Calculated properties

With r2SCAN molecular dynamics, we obtain for the recoil ejection of W from the surface of (110) surface of tungsten, initially bare, with 1.2 oxygen atoms added per square nanometer (outward kick perpendicular to the surface on the W atom (10 W-W plus 1 W-O surface bonds, 1.16 Å below the top atom), 0.85 nm² supercell at 0 K, one trajectory after 11.45 eV recoil) a magnetic moment within the W's atomic spheres (at 159.25 fs) of 4.35 μB, a magnetic moment within the W's atomic spheres (at 207.25 fs) of 4.49 μB and a magnetic moment within the W's atomic spheres (at 261.25 fs) of 4.53 μB.